Computed values

compound	symmetry	case	expt.	functional	remark	result
barium sulfite	P2<sub>1</sub>/m, No. 11	-	-	HSE06@PBE	-	computed band gap 5.81 eV
beta-tin(IV) nitride	P6<sub>3</sub>/m, No. 176	initial space group P63/m	-	DFT (r2SCAN)	-	volume 16.7 Å³ per atom
GaSbSe<sub>2</sub>Te	-	two-dimensional (2D) nanosheet	-	DFT (r2SCAN)	doubtful	ionization potential 5.51 eV
CaPd<sub>5</sub>	P6/mmm, No. 191	-	-	CHGNet 0.3.0 (machine-learned potential)	-	shear modulus (Hill average) 29.45 GPa; Young's modulus (Hill average) 80.74 GPa; elastic constant C11 138.4 GPa; elastic constant C12 80.35 GPa; elastic constant C13 84.08 GPa; elastic constant C33 170.5 GPa
chromium tantalate	I4<sub>1</sub>md, No. 109	-	-	DFT-PBEsol	-	volume 10.8 Å³ per atom
ScAlTa<sub>2</sub>O<sub>8</sub>	Imm2, No. 44	-	-	SevenNet-0 (machine-learned potential)	-	lowest optical phonon at the zone centre (negative if imaginary) 103.4 cm⁻¹
PtNiGeSi	Pm	+1% biaxial strain in the (100) plane	-	PET-OMat-S (machine-learned potential)	-	energy relative to the unstrained cell 1.414 meV/atom; mean in-plane stress, positive in tension 1.512 GPa
platinum(IV) sulfide	P-3m1, No. 164	[1-100] axis strained uniaxially by +3%	unstrained PtS2 (P-3m1): band gap 0.95 eV	PBE+D3(BJ)	-	computed band gap 0.00 eV
Al<sub>2</sub>B<sub>3</sub>N<sub>5</sub>	Cm, No. 8	biaxially strained by -3% in the (001) plane	-	DFT-PBE	-	volume 8.5 Å³ per atom
rhombohedral Cs₃RbLi₂In₂Cl₁₂	R3m	-	-	PET-MAD-S 1.6 (machine-learned potential)	-	energy of formation -1.97 eV per atom
PbAl<sub>2</sub>SnO<sub>6</sub>	I-42m, No. 121	-	-	LAK	doubtful: it includes the strain energy of another functional's geometry	energy of formation -2.27 eV per atom
Na<sub>6</sub>PBi	P-6m2, No. 187	biaxially strained by +1.5% in the (0001) plane	-	RPBE	-	volume 29.8 Å³ per atom